First-principles data

According to r2SCAN, the (10-10) surface of Pd5Zn (P-62m) (12.3 Å film) has a specific surface energy of 1.79 J m-2.

According to HISS, a (11-20) film of BaLaPd2Ga2 (about 9 Å thick, with Pb for the outermost Ga) (remark: doubtful: this k-mesh is coarse for a metal) has an electron work function of 3.62 eV.

According to HSE06, zinc on the nickel site in NiBa<sub>3</sub>O<sub>4</sub> (No. 167) (1 in every 4 substituted) has a ΔE<sub>sub</sub> of -0.30 eV.

According to LDA, the (100) facet of Sn<sub>4</sub>Co (No. 125) (6.2 Å thick layer) has a net magnetic moment μ of 0.08 Bohr magnetons per atom.